H_i defect in amorphous In-Ga-Mg oxide, cation ratio In:Ga:Mg = 1:1:1 (number of atoms: 154, sample index: 5) was studied in DD-PBE0 + transition-state theory with r2SCAN prefactors (remark: a learned potential made the glass; the activation energy is too high, to judge by measurements on In-Ga-Zn oxides), where its base-10 logarithm of the defect diffusivity in cm²/s at 100 °C, Fermi energy at the conduction band edge, with trapping at charge -1 equals -26.6, its base-10 logarithm of the defect diffusivity in cm²/s at 200 °C, Fermi energy at the conduction band edge, with trapping at charge -1 equals -21.0, its base-10 logarithm of the defect diffusivity in cm²/s at 300 °C, Fermi energy at the conduction band edge, with trapping at charge -1 equals -17.3 and its base-10 logarithm of the defect diffusivity in cm²/s at 400 °C, Fermi energy at the conduction band edge, with trapping at charge -1 equals -14.7.